DFT (PBEsol) run on asymmetric 48.9° grain boundary (1 -4 0)/(-10 -2 7) (Σ51) in L12 Zr3Al (remark: not checked against measurements; may depend on the cell's size) finished: GBE = 1.08 J/m²
RPBE run on the asymmetric 73° grain boundary (-1 0 4)/(2 0 1) in D022 Al3Ti (remark: not checked against measurements) finished: GBE = 1.01 J/m²